vacuum-separated Hf$_{0.5}$Zr$_{0.5}$O$_{2}$ (001) slab containing 6 cation planes and constructed from the nonpolar orthorhombic structure (space group Pbcn), indexed with a = 5.0 Å, b = 5.7 Å, c = 5.2 Å, alternating Hf/Zr layers, no adsorbates; one-shot HSE06 on r2SCAN+rVV10 orbitals and geometries (remark: this method missed its lab check; the k-mesh can miss a band edge); ionisation energy (from the bulk band edge, mean of both faces) 8.25 eV
V_OH defect (one H inside an O vacancy) in a-In-Ga-Zn-O with In:Ga:Zn = 3:2:1, q = +1, H–In = 1.86 and 2.27 Å, nearest O at 2.73 Å from H; DFT-r2SCAN (remark: a learned potential made the glass; this method's wavenumbers just missed their lab check); highest harmonic wavenumber of H 1344 cm-1; Bader charge of H -0.48 e
trigonal Ni$_{2}$Al$_{3}$ in P$\bar{3}$m1, $\mathrm{C_{i}}$ defect, C in its ground-state site, adjacent to 1 Ni and 4 Al, diamond as the carbon reference state; PBEsol on rescaled r2SCAN geometries (remark: not checked against measurements); solution energy (without zero-point energy) 2.88 eV
V_O near the interfaces of a HfO$_{2}$/SiO$_{2}$ bilayer on Si(001), 0.1 Å into the amorphous HfO2 from interface 2, the first interface of SiO2 with HfO2, total charge 0, reaction: the O vacancy + H2 → 2 H on its cations; RPBE (remark: one path at one site in one model; not checked against measurements); forward barrier 0.17 eV; reverse barrier 1.55 eV; reaction energy (final less initial state) -1.38 eV
wurtzite ZnO with Y on 8.33% of the cation sites and compensating vacancies on 4.17% of the cation sites, stress-free, one quasi-random Zn42Y4O48 cell, single domain; DFT-PBEsol (remark: not checked against measurements); piezoelectric constant e31 -0.78 C/m²; piezoelectric constant e15 -0.60 C/m²; piezoelectric constant e31,f of a clamped film -1.30 C/m²
fourth transition state in the aqueous cleavage of the Si-Si bond of SiH2-SiH2 in the ring SiH2(SiH2)3 (a cluster model of amorphous silicon) by F⁻, 3 further explicit waters, etchant at 1 mol/L, associative path; at this point: H transfer; B3LYP-D4/C-PCM; Si-Si distance (bond to the leaving group) 4.146 Å; magnitude of the imaginary frequency 1069 cm-1
gaseous AlBr2Cl; PBE0-D3(BJ); dipole moment 0.24 D; HOMO energy -8.76 eV; calculated HOMO-LUMO gap 7.11 eV; zero-point energy 10.6 kJ/mol; standard entropy at 298 K 344 J/(mol K)
adsorbate-free GaN(10$\bar{1}$0), ordered monolayer of the thiol C18H38S (R-SH → RS* + H*, R = octadecyl, H* on a surface anion); BEEF-vdW on rev-vdW-DF2 geometries (remark: this kind of calculation missed its lab check); packing density with the lowest energy per molecule (out of 2.43, 3.04 and 4.06) 3.04 molecules/nm²
otherwise clean Si(001)-2×1, with one P atom in the nearest like top site that isn't bonded to the site, reaction SiH2* → SiH* + H* (decomposition of an adsorbed fragment; the group's H moves to a surface Si atom that is bonded to its site) bridging neighbouring atoms of two dimers in one row (Si and Si), 2.36 nm² cell; transition-state theory on r2SCAN+rVV10 (remark: this method missed its lab check on barriers); log10 of the rate constant of crossing the barrier in s⁻¹ (400 °C) 6.0; log10 of the rate constant of crossing the barrier in s⁻¹ (600 °C) 7.7; log10 of the rate constant of crossing the barrier in s⁻¹ (800 °C) 8.8; log10 of the rate constant of crossing the barrier in s⁻¹ (1000 °C) 9.5
zinc-blende SiGe in F-43m, vacancy of Ge next to interstitial F, an ordered alloy, in its lowest form at each charge; DD-r2SCAN (remark: the spin is unsure; not checked against measurements); relaxation volume (charge -1, Fermi level at the valence band top) -2.0 Å³; relaxation volume (charge -1, Fermi level at the conduction band bottom) 0.6 Å³; slope of the formation energy with tensile biaxial strain in the (001) plane (charge -1, Fermi level at the valence band top, minimum over orientations) 9 meV/%; slope of the formation energy with tensile biaxial strain in the (001) plane (charge -1, Fermi level at the valence band top, maximum over orientations) 17 meV/%; slope of the formation energy with tensile strain under uniaxial stress along [110] (charge -1, Fermi level at the valence band top, minimum over orientations) -31 meV/%; slope of the formation energy with tensile strain under uniaxial stress along [110] (charge -1, Fermi level at the valence band top, maximum over orientations) 43 meV/%
clean NiSi(010) (Pnma setting, b the shortest axis), C atom (in C2H5S; bonded to 3 H and C) of reacted EtSH (split into C2H5S (on Si) and H (on Si)), coverage = 0.89/nm2; r2SCAN ΔSCF on r2SCAN+rVV10 geometries (remark: not checked against measurements; the thin slab distorts; the surface is metastable, as it has a lower form; other products may be lower); core-level C 1s binding-energy shift (relative to C bonded to 3 H and C in gaseous EtSH, after adding the adsorbate-free surface's work function) -1.01 eV; initial-state part of the C 1s shift (relative to C bonded to 3 H and C in gaseous EtSH, after adding the adsorbate-free surface's work function) 0.88 eV; final-state (screening) part of the C 1s shift (relative to C bonded to 3 H and C in gaseous EtSH, after adding the adsorbate-free surface's work function) -1.89 eV
hydroxylated monoclinic ZrO2(-111), with 4.5 bridging OH per nm², reaction O-H* + Hf(NMe2)4 → O-Hf(NMe2)3* + HNMe2 (Hf(NMe2)4 = tetrakis(dimethylamido)hafnium) at a full inhibitor layer of butanethiol (bound by BuSH + OH* → C4H9S* + H2O; 3.0 per nm²), 1.33 nm² cell, gas at 10 Pa; transition-state theory on optB88-vdW//r2SCAN+rVV10 (remark: not checked against measurements; with estimated vibrations); log10 of the net rate per site in s⁻¹, ignoring competing reactions (150 °C) -11.7; log10 of the net rate per site in s⁻¹, ignoring competing reactions (250 °C) -11.0; log10 of the net rate per site in s⁻¹, ignoring competing reactions (350 °C) -10.5
fluorine adatom on chlorine-terminated silicon (100)-(2×1) with one chlorine atom on each dimer atom, adsorbate loading of 0.85 per nm²; r2SCAN+rVV10 (remark: a bond of the surface opens); net Bader charge on the adsorbate -0.89 e; vacuum level shift on adsorption -0.05 eV; magnitude of the adsorbate's Hirshfeld spin moment 0.00 μB
alpha-quartz silica in P3$_{2}$21, $\mathrm{Li_{i}}$ defect, charge 0, spin 1/2, about C1 symmetry, nucleus: Li with 4 O at 1.82 to 2.03 Å and 1 Si at 2.58 Å, part of the defect, 2.68 Å from the atom with the most spin; r2SCAN on HSE06 geometries (remark: this charge is never the stable one; its structure isn't quite that of the measured centre); isotropic ⁷Li hyperfine coupling a 3.03 MHz; axial ⁷Li hyperfine coupling b (A∥ = a + 2b) 0.83 MHz; quadrupole coupling eQVzz/h of ⁷Li -0.12 MHz; net spin on the atom (in its Voronoi cell) 0.006 electrons
gas-phase oxidative addition CuCp + H2 → CuH2Cp; ωB97M-V//ωB97X-D3(BJ) (remark: this method missed its lab check on transition metals' reaction enthalpies; a species has a lower, rearranged form; a species is a high-lying triplet, not what would really form); reaction enthalpy at 298 K 222.4 kJ/mol; Gibbs energy of reaction at 100 °C and 1 bar 247.9 kJ/mol; Gibbs energy of reaction at 200 °C and 1 bar 255.3 kJ/mol; Gibbs energy of reaction at 300 °C and 1 bar 262.7 kJ/mol; Gibbs energy of reaction at 400 °C and 1 bar 270.1 kJ/mol
HfSiO4 in I41/amd, F on O's site next to interstitial H, charge 0, C1 symmetry, local vibrational mode: the 3rd highest of 4, mostly of atoms other than the defect's H and F, in a phonon gap; DFT-r2SCAN (remark: its lab check passed, but had no case like this); isotope shift of the harmonic wavenumber (D in place of the defect's H) -8.2 cm-1; harmonic H/D wavenumber ratio (D in place of the defect's H) 1.010
non-crystalline In–Ga–Zn oxide with [In]:[Ga]:[Zn] = 4:2:3, In atom (bonded to 5 O; 3.05 Å from the defect) at an O vacancy holding two H (charge +2; as one H on metal and a hydroxyl; the missing O was bonded to 3 In; nearest metals In at 2.1 Å, In at 2.5 Å, Zn at 2.8 Å, In at 2.9 Å and Zn at 3.4 Å); HSE06 on r2SCAN geometries (remark: such values missed their lab check, which had only other elements; a learned potential made the glass); quadrupole coupling C_Q of ¹¹⁵In 333 MHz
isolated Mn⁰–Fe⁰ atom pair, lowest state identified, spin-unrestricted SCF; scalar-relativistic r2SCAN; expectation value of S² (0.5 Å apart) 0.76; expectation value of S² (0.6 Å apart) 3.75; expectation value of S² (0.7 Å apart) 3.77; expectation value of S² (0.8 Å apart) 3.76; expectation value of S² (0.9 Å apart) 3.77; expectation value of S² (1 Å apart) 3.77
hexagonal wurtzite Al$_{0.75}$Sc$_{0.25}$N with a cation-site Be fraction of 4.17% and an anion-site O fraction of 4.17%, zero stress, one Al$_{34}$Sc$_{12}$Be$_{2}$N$_{46}$O$_{2}$ special quasirandom structure (SQS); DFT-r2SCAN (remark: the same calculation in r2SCAN+rVV10 missed its lab check); electromechanical coupling kt² 16.0 %
dissociative electron capture by gaseous MoCl(OH) to form the MoCl⁻ anion and neutral OH; PBE0-D3(BJ)//ωB97X-D3(BJ) (remark: not checked against measurements; a ground state's spin is unsure); thermochemical threshold energy at 0 K 2.79 eV
the reaction SiH2Cl2* → SiH2Cl* + Cl* on Ru/Si-terminated CsCl-type RuSi(110); harmonic transition-state theory on optB88-vdW//rev-vdW-DF2 (remark: the same calculation in rev-vdW-DF2 missed its lab check on barriers; it probably has a faster way to split); log10 of the forward rate constant in s⁻¹ (200 °C) 3.6; log10 of the forward rate constant in s⁻¹ (300 °C) 5.2; log10 of the forward rate constant in s⁻¹ (400 °C) 6.3; log10 of the backward rate constant in s⁻¹ (300 °C, per site at unit coverages) 6.9; log10 of the reaction probability per collision from the gas (300 °C) 0.0
m-hafnium oxide, $\mathrm{Cr_{Hf}}$ defect, lowest-energy configuration for each charge state; DFT-r2SCAN (remark: not checked against measurements); relaxation volume (charge -2, Fermi level at the valence band top) 4.5 Å³; relaxation volume (charge -2, Fermi level at the conduction band bottom) 2.7 Å³
H$_{2}$O* → OH* + H* on O-precovered, Si-terminated CoSi$_{2}$(111) (10.8 O/nm²), supercell area of 1.12 nm²; harmonic transition-state theory on rev-vdW-DF2 (remark: this method missed its lab check on clean surfaces' barriers; the surface itself rearranges; the layer rearranges into a lower form than its reference; the layer has a lower arrangement that the search missed; the barrier may be too high, as the path starts above the reactants' lowest state; counts from the reactant's rearranged layer; the top may be too high, as its layer is in a higher form than the reactant's; may include a further rebuilding of the surface; may be too fast, as any rise to the separated fragments isn't counted); log10 of the forward rate constant in s⁻¹ (200 °C) -2.8; log10 of the forward rate constant in s⁻¹ (300 °C) -0.1; log10 of the forward rate constant in s⁻¹ (400 °C) 1.8
orthorhombic HfAl in Cmcm, 0.2 at% Al above stoichiometry; r2SCAN + dilute-defect thermodynamics (remark: this method missed its lab check on diffusion in compounds); effective activation energy at 300 °C of diffusion by the Al vacancy, formation plus migration (along a) 4.73 eV; effective activation energy at 300 °C of diffusion by the Hf vacancy, formation plus migration (along a) 4.17 eV; effective activation energy at 300 °C of diffusion by the Hf antisite-vacancy pair, formation plus migration (along a) 6.82 eV; effective activation energy at 300 °C of diffusion by the Al interstitial, formation plus migration (along a) 2.92 eV; effective activation energy at 300 °C of diffusion by the Hf interstitial, formation plus migration (along a) 6.39 eV
NH$_{3}$-mediated Si–N bond cleavage in the Si(NH$_{2}$)$_{2}$F-NHSiH$_{3}$ cluster model of SiN_x in water, microsolvated by 3 extra waters, 1 mol/L etchant, associative route; r2SCAN-D4/SMD//B3LYP-D4 (remark: this method missed its lab check); Gibbs energy of the fourth intermediate relative to the separated reactants (adduct, 25 °C) 57.3 kJ/mol; Gibbs energy of the fifth transition state relative to the separated reactants (H transfer, 25 °C) 54.4 kJ/mol; Gibbs energy of the fifth intermediate relative to the separated reactants (adduct, 25 °C) 57.3 kJ/mol; Gibbs energy of the sixth transition state relative to the separated reactants (Si-N breaks, 25 °C) 66.7 kJ/mol; Gibbs energy of the product complex relative to the separated reactants (25 °C) -0.1 kJ/mol
hydrogenated amorphous silicon-carbon alloy (a-SiC:H) with 42 at.% H (model composition Si$_{40}$C$_{44}$H$_{60}$), one NH3 molecule, in the ring of 9 Si and 9 C atoms forming one cell's bottleneck, centred 1.63 Å from the nearest atom of the undisturbed network, closest approach 1.81 Å (H to H); rev-vdW-DF2 on r2SCAN+rVV10 geometries (remark: not checked against measurements; the glass is a bond-switching model); barrier to permeation (highest point of the easiest path through the glass, relative to the free gas) 1.32 eV; barrier to diffusion (highest point of the easiest path through the glass, relative to the lowest site) 1.82 eV
one N atom filling a single Si vacancy in the top atomic layer of the Si-terminated (10$\bar{1}$2) facet of TaSi$_{2}$, nitrogen relaxes away from the ideal site; rev-vdW-DF2; height of N above the clean surface's top atoms 0.29 Å; displacement of N from the lattice site 1.62 Å; distance from N to the nearest Ta 1.92 Å; Bader charge of N -1.17 e; largest displacement of a host atom 0.21 Å
a single Ru adatom on one layer of pseudomorphic Pt on Ir(111); DFT-PBEsol (remark: not checked against measurements; the added element's arrangement is assumed); hopping diffusion barrier in the easiest direction 0.169 eV
amorphous Si$_{3}$N$_{4}$ with surface densities of 4.3 NH$_{2}$ and 4.3 NH per nm², dichlorobis(cyclopentadienyl)hafnium adsorbed on a full inhibitor layer of acetylacetone (enol) (bound by Hacac + NH2* → C5H7O2* + NH3; 3.4 per nm²), surface cell area 1.16 nm²; optB88-vdW//r2SCAN+rVV10 (remark: not checked against measurements; one patch of a glass that a learned potential made; the slab has a lower form); molecular adsorption energy (negative if bound) -0.95 eV
CH$_{3}$CH$_{2}$CH(ads) on IrSi(011) (b < a < c setting) with outermost Si layer; rev-vdW-DF2 (remark: this method missed its lab check); formation energy (against CH4(g) and H2(g)) 1.77 eV
atomic Cl adsorbed on fluorinated rutile TiO2(110), with 5.2 terminal F and 5.2 bridging F per nm², adsorbate loading of 0.87 per nm²; r2SCAN+rVV10 (remark: not checked against measurements; a self-trapped state could be lower; the gap nearly closes, so it's sensitive to the cell and method; depends on the slab's thickness; the surface is metastable, as it has a lower form; a bond of the surface opens); adsorption energy (negative if bound) -0.42 eV; adsorption energy (against half a free Cl2 molecule) 0.89 eV
*CH$_{3}$CH → *CH$_{3}$ + *CH on the Al-terminated (110) facet of Al$_{3}$Ti; rev-vdW-DF2; C-C distance in the transition state (breaking bond) 2.17 Å; magnitude of the transition state's imaginary frequency (rigid slab) 519 cm-1; net Bader charge on the adsorbate in the transition state -1.76 e; zero-point correction to the forward barrier -0.08 eV